First-principles data

r²SCAN gives ordered ZnSn0.5Si0.5P2 (I-4, #82) a formation energy of -0.3 eV per atom.